Calculations on the gas-phase dissociative ionization e⁻ + SiCl2(NCMe) → SiCl2 + MeCN⁺ + 2 e⁻ (NCMe: acetonitrile) with ωB97M-V//ωB97X-D3(BJ) (remark: not checked against measurements) yield a thermochemical reaction threshold ΔE(0 K) of 12.27 eV.
Calculations on an unsupported 2-cation-layer (001) slab cleaved from ferroelectric o-ZrO2 (Pca21) (polar axis c, with 1 × (F⁻ added on the positive face and O replaced by F on the negative face) per 27 Å² cell, faces named by its polarization as cut) with one-shot HSE06 on r2SCAN+rVV10 orbitals and geometries (remark: not checked against measurements; the film left that phase as it relaxed, and what it became depends on the search) yield a slab excess energy over the bulk crystal and isolated HF and H2O at 0 K, divided by the combined area of both faces of 0.701 J m⁻² and a total energy referenced to the monoclinic (P21/c) bulk crystal and isolated HF and H2O at T = 0 K of 646.7 meV per cation.
Calculations on gaseous SiMe2(SiMe3)⁺ (singlet, cation of: dimethyl(trimethylsilyl)silicon) with ωB97X-D3(BJ) yield a ZPE correction of 5.051 eV.
With r2SCAN+rVV10 on rev-vdW-DF2 geometries, we obtain for an ordered monolayer of the alcohol C12H26O (R-OH → RO* + H*, R = dodecyl, H* on a surface anion) on bare (001) surface of the monoclinic polymorph of HfO2 (2.53 molecules per nm², 2 per cell) (remark: not checked against measurements; includes a rearrangement of the surface) a ΔE_rxn per molecule (vs uncoated surface + gas, negative if favourable) of -3.28 eV.
Calculations on the reaction HfCpCl3 → Hf(C5H5)Cl2* + Cl* (opening one of the surface's Si-Si bonds; HfCpCl3 = trichloro(cyclopentadienyl)hafnium) on Si(100)-2×1:H, with a single H on every dimer atom (1.18 nm² cell) with optB88-vdW//r2SCAN+rVV10 (remark: not checked against measurements) yield a reaction energy to the adsorbed products, relative to the separated reactants of 0.29 eV.
With RPBE//rev-vdW-DF2, we obtain for the reaction NH* + O* → OH* + N* on Co(0001) a reaction barrier referenced to the separately adsorbed reactants of 1.46 eV.
Calculations on the product complex of the gas-phase reaction Al(CH3CH(CH3)O)(CH3)2 + HOSiH2OSiH2OH → Al(OSiH2OSiH2OH)(CH3)2 + CH3CH(CH3)OH (singlet; path: proton relay through the neighboring OH; second reactant: a molecular model of a pair of neighbouring silanols; surface modeled: silica) with ωB97X-D3(BJ) yield an Al–O distance (bond broken in the reaction) of 1.94 Å, a Mayer bond order of the Al–O bond broken in the reaction of 0.54, a H-O distance (shorter bond that the reaction breaks) of 1.75 Å, a H-O Mayer bond order (shorter bond that the reaction breaks) of 0.10, a H-O distance (longer bond that the reaction breaks) of 3.85 Å and a H-O Mayer bond order (longer bond that the reaction breaks) of 0.00.
Calculations on Y on In's site in bixbyite In2O3 in Ia-3 (on the 24d site with 6 O neighbours at a mean 2.19 Å) with r²SCAN yield an yttrium Bader net charge at a total defect charge of 0 of 2.24 e.
Calculations on near-interface N vacancy in Si3N4/Si(111) (2.2 Å into the amorphous Si3N4 from interface 2, at a site bonded to 3 Si) with HSE (remark: one site in one model; shallow levels aren't counted) yield a stable charge state at the Si VBM of 1 e and a q at EF = E_CBM of Si of -1 e.
Calculations on the reaction H2O* → OH* + H* on Ru(10-15) precovered with 13.3 O per nm² (1.35 nm² cell) with RPBE//rev-vdW-DF2 (remark: the layer rearranges into a higher form than its reference, and a lower one may exist; the barrier may be too high, as the path starts above the reactants' lowest state; the search may have missed a lower arrangement of the layer; the reactant is unbound in this method, so this means little) yield an energy barrier for the surface reaction from the adsorbed initial state of 1.71 eV.
Calculations on the reaction O-H* + WF6 → O-WF5* + HF on amorphous SiO2 with 4.1 OH/nm² (1.45 nm² cell, gas at 10 Pa) with transition-state theory on ωB97M-V//r2SCAN+rVV10 (remark: r2SCAN+rVV10 missed its lab check on sticking probabilities; one patch of a glass that a learned potential made; the slab has a lower form) yield an Ea(from adsorbed state, 250 °C) in the Arrhenius rate law of 0.55 eV, a log10 of the surface reaction rate constant relative to the adsorbed state, k in s⁻¹, T = 250 °C of 5.2, a log10(k_−1/s⁻¹) for the reverse step at 250 °C of 11.7 and a decadic logarithm of the reaction probability per incident molecule at 250 °C of -6.2.
Calculations on the reaction SiOC(CF3)(CHC(CF3)(O))* → hfac* + Si* on Rh(211) (hfac: hexafluoroacetylacetonate) with rev-vdW-DF2 (remark: this method missed its lab check; the barrier may be too low, as DFT didn't follow the whole path) yield an energy barrier for the surface reaction from the adsorbed initial state of 1.13 eV.
Calculations on polar Pca2₁ HfO2 with cation-site Ta and anion-site N fractions of 6.25% and 3.12% respectively (stress-free, one quasi-random Hf30Ta2O62N2 cell, single domain, axis 1 the long one and 3 along the polarization as counted from fluorite) with HSE (remark: not checked against measurements) yield a piezo coefficient d33 of -1.3 pm/V, a piezo coefficient d31 of -4.9 pm/V, a piezo coefficient d32 of -1.6 pm/V, a piezo coefficient d15 of -4.3 pm/V, a piezo coefficient d24 of 6.0 pm/V and a clamped-film piezoelectric coefficient d33,f along c of -3.06 pm/V.
Calculations on Li2PtIn in F-43m (averaged over orientations, single crystal with fully diffuse surfaces) with RPBE + a Boltzmann size-effect model (remark: not checked against measurements; its bulk resistivity comes from a calculation that missed its lab check) yield a resistivity at 295 K for a film thickness of 5 nm of 19.8 uOhm cm, a resistivity at 295 K for a film thickness of 10 nm of 15.3 uOhm cm, a resistivity at 295 K for a film thickness of 20 nm of 12.8 uOhm cm and a resistivity at 295 K for a film thickness of 50 nm of 11.4 uOhm cm.
With r²SCAN, we obtain for wurtzite AlN with 33.3% Gd on the cation sublattice ((0001) film at +3% biaxial strain, one quasi-random Al32Gd16N48 cell, uniform polarization reversal through the layered hexagonal structure) a ½ΔP on switching, c-axis component of 92.8 μC/cm2.
Calculations on Sb_Cu in the outermost atomic layer of Cu(110) with rev-vdW-DF2 (remark: this method missed its lab check on pure metals) yield a ΔE for host + SbH3(g) → host with Sb in place of one Cu + 3/2 H2(g) + Cu(s) of -2.67 eV and a segregation energy relative to the equivalent site 3.7 Å below the surface (negative if this site is favored) of -1.92 eV.
Calculations on the gas-phase reaction SnH3(NMe2) → SnH4 + MeN=CH2 with ωB97M(2)//PBE0-D3(BJ) (remark: not checked against measurements) yield a ΔH‡ (298 K), one step of 268.4 kJ/mol.
With ωB97X-D3(BJ), we obtain for gaseous SnFCl2⁺ (singlet, cation of: dichlorofluorotin) a harmonic frequency 1 of 6 (lowest to highest) of 100 1/cm, a harmonic frequency 2 of 6 (lowest to highest) of 127 1/cm, a harmonic frequency 3 of 6 (lowest to highest) of 150 1/cm, a harmonic frequency 4 of 6 (lowest to highest) of 430 1/cm, a harmonic frequency 5 of 6 (lowest to highest) of 496 1/cm and a harmonic frequency 6 of 6 (lowest to highest) of 725 1/cm.
Calculations on germanium (space group Fd-3m) substitutionally doped with carbon to 8.1×10²⁰ atoms/cm³ (1.85 atomic percent) (periodic array of neutral dopants, at the undoped r2SCAN lattice, no spin-orbit coupling, conduction band edge taken at L) with r²SCAN (remark: not checked against measurements; the band edge that is followed isn't the host's outermost in this method) yield a calculated undoped host band gap of 0.448 eV.
With r²SCAN, we obtain for a Zn atom (bonded to 5 O; to 6 O without the defect; 3.25 Å from the defect) at interstitial H (charge +1; as a hydroxyl; nearest metals Ga at 2.4 Å, In at 2.6 Å, Ga at 2.8 Å, Ga at 2.9 Å and Zn at 3.0 Å) in amorphous InGaZnO4 (remark: not checked against measurements; a learned potential made the glass; includes a lasting rearrangement of the glass; without the cell's charged background, about 0.2 eV higher per unit of positive charge; with the core hole its sign may differ) a Zn 1s binding energy shift without final-state effects, relative to the Zn average in the defect-free film of 0.00 eV and an initial-state chemical shift of the Zn 1s XPS binding energy from the same atom's defect-free value of 0.49 eV.
Calculations on an Al atom (bonded to 3 Br) of gaseous aluminium tribromide (AlBr3) (isolated molecule) with PBEsol ΔSCF on r2SCAN+rVV10 geometries (remark: its lab check passed, but lacked some of these elements) yield an Al 2p3/2 XPS peak shift in binding energy, referenced to Al with 3 bonded Cl neighbours in AlCl3 vapour of -0.36 eV.
Calculations on the reaction H* + H* → H2(g) (recombinative desorption) at neighbouring atoms of two dimers in one row (Si-H and Si-H) on H-covered Si(001)-2×1, with one Ge atom in the nearest like top site that isn't bonded to the site (2.36 nm² cell) with r2SCAN+rVV10 yield a transition-state interatomic distance of the H–H bond made in the reaction of 0.80 Å, a R(Si-H) in the transition-state geometry, shorter of the two bonds broken of 2.26 Å, a TS bond length of the longer of the two Si–H bonds that are cleaved of 2.28 Å and a lower bound on ν‡ (imaginary mode, absolute value) of 348 1/cm.
Calculations on the reaction 3/4 WSi2(s) + WOF4(g) → 1/2 SiO2(s) + 7/4 W(s) + SiF4(g) with optB88-vdW//rev-vdW-DF2 (remark: this method missed its lab check, putting depositions too far uphill) yield an electronic energy of reaction of -4.31 eV, a reaction free energy at 200 °C with each gas at 1 bar of -4.08 eV, a reaction free energy at 300 °C with each gas at 1 bar of -4.05 eV and a reaction free energy at 400 °C with each gas at 1 bar of -4.01 eV.
Calculations on the gas-phase electron-impact dissociative ionization CClI3 + e⁻ → Cl⁺ + CI3 + 2e⁻ with ωB97M-V//ωB97X-D3(BJ) yield a thermochemical reaction threshold ΔE(0 K) of 15.83 eV.
Calculations on gaseous Pt(O2CH) (name: (formato)platinum) with ωB97M-V//ωB97X-D3(BJ) (remark: spin-contaminated; lacks the spin-orbit correction) yield a Pt(5d) character of the hole left by vertical ionisation of 68 %, an O(2p) character of the hole left by vertical ionisation of 27 % and a root-mean-square orbital radius r_rms of the electron removed by vertical ionization of 1.4 Å.
Calculations on the Ga_Si defect 0.6 Å beneath the Co/Si-terminated (100) surface of CoSi with BEEF-vdW on rescaled rev-vdW-DF2 geometries (remark: the same calculation in rev-vdW-DF2 missed its lab check on pure metals) yield a segregation energy relative to the equivalent site 4.4 Å below the surface (negative if this site is favored) of -0.32 eV.
Calculations on ScPd in Pm-3m with RPBE (remark: not checked against measurements; the phonons aren't converged) yield an EPC constant λ of 0.305, a transport lambda from the Eliashberg transport spectral function, 2∫α²_trF(ω)/ω dω of 0.383 and an ω_log of 11.1 meV.
Calculations on one Al interstitial in carbon-doped oxide (SiCOH) with a methyl-to-Si ratio of 1/3 (Fermi level at mid-gap) with HSE06 on r2SCAN geometries (remark: not checked against measurements; the glass is a bond-switching model) yield a thermodynamically stable charge state of 1 e.
With HSE06 on r2SCAN+rVV10 geometries, we obtain for wurtzite ZnO with Mg on 33.3% of the cation sites ((0001) film at -3% biaxial strain, one quasi-random Zn32Mg16O48 cell) (remark: this method missed its lab check) a calculated energy gap (counting any defect levels) of 3.31 eV.
Calculations on the aqueous conversion of [Zn(C6H5O2)(H2O)4]⁺ (octahedral, singlet, ligand bound by 1 phenolic O and 1 phenolic OH, protonated at coordinated phenolic O) to [Zn(C6H5O2)(H2O)5]⁺ (octahedral, singlet, ligand bound by 1 phenolic O, protonated at phenolic O) (balanced by liquid water; ligand, in any protonation state: catecholate) with ωB97M-V/SMD//B3LYP-D4 with no outer waters (remark: not checked against measurements) yield a standard Gibbs energy change (ΔG°, 25 °C) of 13.5 kJ/mol.
With HSE, we obtain for near-interface N vacancy in Si4O5N2/Si(001) (0.6 Å into the Si from interface 1, at a site bonded to 3 Si) (remark: one site in one model; the carrier is trapped on other atoms nearby; this method missed its lab check) a defect effective U parameter centered on charge state 0 of 0.37 eV.
Calculations on gaseous SnEt4 (name: tetraethyltin) with ωB97M-V//ωB97X-D3(BJ) yield an E(cation, optimized) − E(cation, neutral geometry) of -0.93 eV.